Computed values

GGA-PBE gives PtS (space group P4_2/mmc) an elastic stiffness constant C33 of 293.0 GPa, an elastic stiffness constant C44 of 29.04 GPa, a ν (Hill average) of 0.379, a polycrystalline longitudinal sound velocity of 4.234 km s⁻¹, a S-wave velocity of the polycrystalline material of 1.869 km s⁻¹ and an elastic Debye temperature θ_D of 234.8 K.

PBE+D3(BJ) gives Ag2Bi3 (space group P-3m1) an elastic stiffness constant C33 of 75.74 GPa and an elastic stiffness constant C44 of 10.42 GPa.

GFN1-xTB (tight binding) gives C4GeSi3 (space group P3m1) an elastic stiffness constant C33 of 426.0 GPa and an elastic stiffness constant C44 of 107.8 GPa.

r²SCAN predicts that YGa2N3 (space group P-3m1) has an elastic stiffness constant C33 of 420.8 GPa, an elastic stiffness constant C44 of 87.92 GPa, a ν (Hill average) of 0.313, a polycrystalline longitudinal sound velocity of 6.823 km s⁻¹, a S-wave velocity of the polycrystalline material of 3.563 km s⁻¹ and an elastic Debye temperature θ_D of 531.8 K.